At the r2SCAN+rVV10 level, CsKAu2Se2 (Amm2) shows a volume of 32.2 Å³/atom.
According to r²SCAN, MnZn2Al (P4/mmm) has an interband ε2 (0.5 eV) of 21, an interband ε2 (0.75 eV) of 17, an interband ε2 (1 eV) of 13, an interband ε2 (1.25 eV) of 17, an interband ε2 (1.5 eV) of 22 and an interband ε2 (2 eV) of 19.
According to r²SCAN, Sc2Pt2Sn (P4/mbm) has an electrons per atom (filled shells, Sn 5p) of 3.0 and a band centre from the Fermi level (filled shells, Sn 5p) of -3.15 eV.
According to r2SCAN+U, TiNbO4 (P-1) has a mean electron mass of 1.90 m_e.
At the r2SCAN+rVV10 level, Tb2Te3 (Fddd) shows a shear modulus of 23.5 GPa, a Young's modulus of 57.9 GPa, a Poisson ratio of 0.23, a density of 6.70 g/cm³, a hydrostatic bulk modulus of 35.7 GPa and a universal anisotropy index of 0.37.
At the r²SCAN level, Ti2Nb6Sn (C2/m) shows an electrons per atom (filled shells, Sn 5p) of 3.0 and a band centre from the Fermi level (filled shells, Sn 5p) of -3.24 eV.
At the r²SCAN level, SrCaAg2 (Pmma) shows a field gradient Vzz (Sr) of 0.28 ×10²¹ V/m², a field gradient's asymmetry (Sr) of 0.36, a quadrupole coupling size (Sr) of 2.07 MHz, a highest NQR line (Sr) of 0.342 MHz, a field gradient Vzz (Ca) of 0.77 ×10²¹ V/m² and a field gradient's asymmetry (Ca) of 0.56.
At the r²SCAN level, Sc3Ni2PdGa3 (P-62m) shows a permittivity at 633 nm (ε1) of 8.5 and a permittivity at 633 nm (ε2) of 23.
According to r2SCAN shifted to the HSE06 gap, Sr2ScAlO5 (Ima2) has a refractive index at 589 nm (along a) of 1.81, a refractive index at 589 nm (along b) of 1.87 and a refractive index at 589 nm (along c) of 1.86.
According to r²SCAN, NbPt5Cu (P4/mmm) has a unscreened plasma energy of free electrons of 4.36 eV, a least unscreened plasma energy over polarisations of 3.80 eV, a sunlight absorbed by an opaque piece of 41 %, a daylight through a 10 nm film of 10 %, a width of hyperbolic range of 0.00 eV and a mean interband ε2 from 800 to 2500 nm of 30.
According to r²SCAN, CaPd6Ag6 (Immm) has a reflectance (450 nm) of 50 %, a reflectance (550 nm) of 53 %, a reflectance (633 nm) of 59 % and a reflectance (650 nm) of 60 %.
According to r2SCAN+rVV10, Ba3SrPtBi2 (Immm) has a mean Bader basin volume (Ba) of 32.7 Å³, a mean Bader basin volume (Sr) of 21.2 Å³, a mean Bader basin volume (Pt) of 34.1 Å³ and a mean Bader basin volume (Bi) of 70.2 Å³.
At the r²SCAN level, NbCo2B2 (P21/m) shows an energy of formation of -0.43 eV/atom.
According to r2SCAN+U+rVV10 shifted to the HSE06 gap, KFeH4P4O14 (P-1) has a refractive index at 589 nm (at 15° from b) of 1.60, a refractive index at 589 nm (at 43° from a) of 1.64 and a refractive index at 589 nm (at 45° from c) of 1.65.
According to r²SCAN, Ba5Ca4 (I4/mmm) has a volume of 55.3 Å³/atom.
According to r²SCAN, Ti2MnPt (Fm-3m) has a colour CIELAB (L*) of 78, a colour CIELAB (a*) of -3, a colour CIELAB (b*) of 11 and a colour CIELAB (C*) of 11.
At the r2SCAN+rVV10 level, C9H9N3O2 (P-1) shows an elastic constant (C45) of -0.5 GPa, an elastic constant (C46) of 0.2 GPa and an elastic constant (C56) of 1.1 GPa.
According to r²SCAN, Mg3PdPt (Cmcm) has a unscreened plasma energy of free electrons of 6.28 eV, a least unscreened plasma energy over polarisations of 5.22 eV, a lowest plasmon of 12.34 eV, a plasmonic quality −ε1/ε2 at 633 nm of 1.3, a sunlight absorbed by an opaque piece of 25 % and a daylight through a 10 nm film of 41 %.
At the r2SCAN+U level, Ni2InO4 (Fd-3m) shows an interband ε2 (0.5 eV) of 23, an interband ε2 (0.75 eV) of 8.1, an interband ε2 (1 eV) of 2.8, an interband ε2 (1.25 eV) of 0.72, an interband ε2 (1.5 eV) of 2.6 and an interband ε2 (2 eV) of 0.95.
According to r²SCAN, Ca2AgIn7 (P-4m2) has a reflectance (450 nm) of 68 %, a reflectance (550 nm) of 62 %, a reflectance (633 nm) of 63 % and a reflectance (650 nm) of 62 %.
According to r2SCAN+rVV10, CaFe(NO)(CN)5·4H2O (P-1) has a mean Bader charge (Ca) of 1.68 e, a mean Bader charge (Fe) of 1.20 e, a mean Bader charge (C) of 0.87 e, a mean Bader charge (O) of -1.06 e, a mean Bader charge (N) of -1.15 e and a mean Bader charge (H) of 0.62 e.
At the r2SCAN+rVV10 level, RbAcMgSe3 (P21/m) shows a mean Bader charge (Rb) of 0.82 e, a mean Bader charge (Mg) of 1.63 e, a mean Bader charge (Ac) of 2.00 e and a mean Bader charge (Se) of -1.49 e.
At the r2SCAN+rVV10 level, KLiMgBr4 (P21/m) shows a nearest neighbours (Mg–Br) of 2.48 Å, a nearest neighbours (Li–Br) of 2.52 Å and a nearest neighbours (K–Br) of 3.26 Å.
According to r²SCAN, CaRh2Cu4 (I4/mmm) has an interband ε2 (3 eV) of 13 and an interband ε2 (5 eV) of 5.8.